Calculated properties

At the DD-PBE0 on HSE06 geometries level, Ga-site K in β-Ga2O3 (charge -1, spin 1/2, on the Ga site with 6 O at a mean 2.00 Å, about C1 symmetry, nucleus: K with 7 O at 2.29 to 2.99 Å, part of the defect, 2.35 Å from the atom with the most spin) (remark: this charge is never the stable one) shows a ³⁹K quadrupole coupling χ = eQV_zz/h of 7.70 MHz and a spin-up minus spin-down electron count in the atom's Voronoi cell of 0.025 electrons.